Calculated properties

Compound, Symmetry, Method, Average volume per atom [A^3/atom]
YB6, "Pm-3m, No. 221", DFT (PBEsol), 10